Computed values

ordered Cs0.5Rb0.5AlBr0.5Cl2.5 [Imm2] by PET-OMat-S+D3(BJ) (machine-learned potential) -> ΔEf -1.72 eV atom⁻¹
ordered InP0.25As0.75 [Pmm2], +3.6% equibiaxial strain in (001), other strain components zero by PET-OMat-S (machine-learned potential) -> lowest Γ-point phonon frequency excluding acoustic modes (imaginary reported as negative) 52.52 cm⁻¹
Ge2Sn [P3m1], (0001) biaxial strain, ε = -2.25% by GFN1-xTB (tight binding) -> strain energy 9.033 meV/atom, direction-averaged in-plane stress σip (positive for tension) -2.038 GPa
ordered In0.5Ga0.5Se [P-6m2], (0001) biaxial strain, ε = +0.8% by GLLB-SC -> calculated band gap 1.08 eV
cubic double perovskite strontium zinc tungstate, under 2 GPa by rev-vdW-DF2 -> calculated minimum vertical band gap 3.244 eV
zinc rhodate spinel, in the MnRh2O4 lattice by r²SCAN -> calculated minimum vertical band gap 1.299 eV [lab value: unstrained ZnRh2O4 (normal spinel, Fd-3m): band gap = 2.1 eV (approximate; ligand-field gap)]
Mo2Ir2NiSi4 [P3m1] by PBEsol -> electronic DOS in a window of about ±0.2 eV centered on the Fermi energy 0.473 states/eV per atom
LaYAlGaO6 [R3], (0001) biaxial strain, ε = +3% by PBE -> average volume per atom 11.9 Å³ per atom